{"formula": "CaEu2SbO6", "sg": "P21/c", "xc": "r2SCAN", "remark": "metallic, and in good metals electrons carry most of the heat", "B/G ratio": 2.03, "longitudinal acoustic velocity [km s⁻¹]": 5.80, "transverse sound velocity [km s⁻¹]": 3.16, "average sound speed v_avg [km s⁻¹]": 3.52, "characteristic Debye temperature Θ [K]": 439, "lower limit of lattice thermal conductivity [W/(m·K)]": 1.2}
{"formula": "rhombohedral TiMoC2", "sg": "R-3m, No. 166", "xc": "r2SCAN", "remark": "metallic, and in good metals electrons carry most of the heat", "B/G ratio": 1.42, "longitudinal acoustic velocity [km s⁻¹]": 9.37, "transverse sound velocity [km s⁻¹]": 5.65, "average sound speed v_avg [km s⁻¹]": 6.24, "characteristic Debye temperature Θ [K]": 858, "lower limit of lattice thermal conductivity [W/(m·K)]": 2.4}
{"formula": "hexagonal Ta3MoS6", "sg": "P6_322, No. 182", "xc": "r2SCAN", "remark": "metallic, and in good metals electrons carry most of the heat", "B/G ratio": 1.40, "longitudinal acoustic velocity [km s⁻¹]": 5.43, "transverse sound velocity [km s⁻¹]": 3.28, "average sound speed v_avg [km s⁻¹]": 3.63, "characteristic Debye temperature Θ [K]": 415, "lower limit of lattice thermal conductivity [W/(m·K)]": 0.98}
{"formula": "tetragonal Ni6InTe2", "sg": "I4mm, No. 107", "xc": "r2SCAN", "remark": "metallic, and in good metals electrons carry most of the heat", "B/G ratio": 2.27, "longitudinal acoustic velocity [km s⁻¹]": 4.63, "transverse sound velocity [km s⁻¹]": 2.44, "average sound speed v_avg [km s⁻¹]": 2.73, "characteristic Debye temperature Θ [K]": 329, "lower limit of lattice thermal conductivity [W/(m·K)]": 0.87}
{"formula": "orthorhombic Ba4AgO", "sg": "Cmcm, No. 63", "xc": "r2SCAN", "remark": "metallic, and in good metals electrons carry most of the heat", "B/G ratio": 1.94, "longitudinal acoustic velocity [km s⁻¹]": 2.19, "transverse sound velocity [km s⁻¹]": 1.21, "average sound speed v_avg [km s⁻¹]": 1.35, "characteristic Debye temperature Θ [K]": 113, "lower limit of lattice thermal conductivity [W/(m·K)]": 0.20}
{"formula": "orthorhombic Ca7Sn2GeN2", "sg": "Cmmm, No. 65", "xc": "r2SCAN", "remark": "metallic, and in good metals electrons carry most of the heat", "B/G ratio": 1.22, "longitudinal acoustic velocity [km s⁻¹]": 5.49, "transverse sound velocity [km s⁻¹]": 3.44, "average sound speed v_avg [km s⁻¹]": 3.78, "characteristic Debye temperature Θ [K]": 394, "lower limit of lattice thermal conductivity [W/(m·K)]": 0.84}
{"formula": "tetragonal Sc2TiAgN", "sg": "P4/mmm, No. 123", "xc": "r2SCAN", "remark": "metallic, and in good metals electrons carry most of the heat", "B/G ratio": 1.50, "longitudinal acoustic velocity [km s⁻¹]": 6.69, "transverse sound velocity [km s⁻¹]": 3.97, "average sound speed v_avg [km s⁻¹]": 4.40, "characteristic Debye temperature Θ [K]": 518, "lower limit of lattice thermal conductivity [W/(m·K)]": 1.3}
{"formula": "Y2RuAg", "sg": "Fm-3m", "xc": "r2SCAN", "remark": "metallic, and in good metals electrons carry most of the heat", "B/G ratio": 2.76, "longitudinal acoustic velocity [km s⁻¹]": 4.36, "transverse sound velocity [km s⁻¹]": 2.16, "average sound speed v_avg [km s⁻¹]": 2.42, "characteristic Debye temperature Θ [K]": 260, "lower limit of lattice thermal conductivity [W/(m·K)]": 0.63}
{"formula": "SrB2O4", "sg": "Pbcn", "xc": "r2SCAN", "B/G ratio": 1.94, "longitudinal acoustic velocity [km s⁻¹]": 6.19, "transverse sound velocity [km s⁻¹]": 3.42, "average sound speed v_avg [km s⁻¹]": 3.81, "characteristic Debye temperature Θ [K]": 492, "lower limit of lattice thermal conductivity [W/(m·K)]": 1.4}
{"formula": "rhombohedral Li2GdIO6", "sg": "R-3, No. 148", "xc": "r2SCAN", "B/G ratio": 1.78, "longitudinal acoustic velocity [km s⁻¹]": 5.96, "transverse sound velocity [km s⁻¹]": 3.38, "average sound speed v_avg [km s⁻¹]": 3.75, "characteristic Debye temperature Θ [K]": 491, "lower limit of lattice thermal conductivity [W/(m·K)]": 1.4}
{"formula": "hexagonal Hf2GeP", "sg": "P6_3/mmc, No. 194", "xc": "r2SCAN", "remark": "metallic, and in good metals electrons carry most of the heat", "B/G ratio": 1.80, "longitudinal acoustic velocity [km s⁻¹]": 4.81, "transverse sound velocity [km s⁻¹]": 2.72, "average sound speed v_avg [km s⁻¹]": 3.02, "characteristic Debye temperature Θ [K]": 337, "lower limit of lattice thermal conductivity [W/(m·K)]": 0.80}
{"formula": "trigonal GdPtSbO6", "sg": "P312, No. 149", "xc": "r2SCAN", "B/G ratio": 2.37, "longitudinal acoustic velocity [km s⁻¹]": 5.59, "transverse sound velocity [km s⁻¹]": 2.91, "average sound speed v_avg [km s⁻¹]": 3.25, "characteristic Debye temperature Θ [K]": 411, "lower limit of lattice thermal conductivity [W/(m·K)]": 1.1}